Calculated properties

We ran transition-state theory on optB88-vdW//r2SCAN+rVV10 on the reaction [C4H7O]* + MoO2Cl2 → Cl* + [C4H7O]MoO2Cl* at a full inhibitor layer of butanal (bound by butanal → C4H7O* + ½ H2; 5.6 per nm²) on bare TiN(100) (1.78 nm² cell, gas at 10 Pa) (remark: not checked against measurements; from a constrained structure, not a true saddle; the top may be a constrained point on the way into the layer; with estimated vibrations) and found that its log10 of the back-reaction rate constant in s⁻¹ at 400 °C is -0.3.
We ran transition-state theory on optB88-vdW//r2SCAN+rVV10 on the reaction SiH(NMe2)3 → Si(NMe2)3* + H* (SiH(NMe2)3 = tris(dimethylamino)silane) at a full inhibitor layer of (dimethylamino)trimethylsilane (bound by SiMe3(NMe2) → SiC5H14N* + ½ H2; 2.0 per nm²), less one molecule per cell, on bare W(110) (1.48 nm² cell, gas at 10 Pa) (remark: not checked against measurements; from a constrained structure, not a true saddle; with estimated vibrations) and found that its log10 of the back-reaction rate constant in s⁻¹ at 250 °C is 8.4 and its log10 of the reactive sticking coefficient at 250 °C is 0.0.
We ran transition-state theory on r2SCAN+rVV10 on the reaction Ti(NMe2)4 → C8H23N4Ti* + H* (by C-H scission; Ti(NMe2)4 = tetrakis(dimethylamido)titanium) at a full inhibitor layer of (dimethylamino)trimethylsilane (bound by SiMe3(NMe2) → SiC5H14N* + ½ H2; 1.9 per nm²), less one molecule per cell, on bare (0001) face of ruthenium (1.57 nm² surface unit cell, gas-phase pressure of 10 Pa) (remark: not checked against measurements; an unconfirmed saddle; the inhibitors move aside, over an unknown barrier; with estimated vibrations) and found that its log10 of the back-reaction rate constant in s⁻¹ at 250 °C is 3.1 and its log10 of the reactive sticking coefficient at 250 °C is 0.0.